Simulation summary

Formula, Symmetry, Case, Functional, Remark, Result
platinum digermanide (PtGe₂), Pnnm, "(001) plane strained biaxially by +2%, remaining dimensions unchanged", DFT-PBEsol, without LO-TO splitting, top zone-centre optical mode 235 cm^-1
HgPb₂S₃, Cmcm, -, DFT-r2SCAN, -, cell volume per atom 25.1 Å³ per atom
AlHgSI, P3m1, -, DFT-r2SCAN, -, directional harmonic mean hole mass ⟨1/mh*⟩⁻¹ 0.598 m0
As₅P₃, P3m1, "ε_[112̄0] = +1%, uniaxial", r²SCAN+D3(BJ), without LO-TO splitting, top zone-centre optical mode 402 cm^-1